First-principles data

Compound & Case & Theory & Remark & Result \\
\hline
acetic acid adsorbed on Si0.5Ge0.5(100), with OH on each dimer's Si and H on its Ge, on alternate sides of the row & coverage 0.82 × 10¹⁴ cm⁻², molecular state & r²SCAN+rVV10 & one random arrangement of the alloy; at best metastable, as a reacted form is lower in r2SCAN+rVV10 & shortest H-bond donated by the adsorbate (O–H···O, H···acceptor distance) 1.76 Å; largest change in carbon-oxygen bond length on adsorption -0.034 Å; largest change in oxygen-hydrogen bond length on adsorption 0.022 Å; largest change in carbon-hydrogen bond length on adsorption 0.009 Å \\
SiMe3(NMe2) adsorbed on TiN(111), with a full layer of NH in the places of the next N & coverage 1.08 × 10¹⁴ cm⁻², molecular state & r²SCAN+rVV10 & an idealized termination & length of the shortest N-H···N H-bond, measured from the surface H atom to the acceptor 2.19 Å \\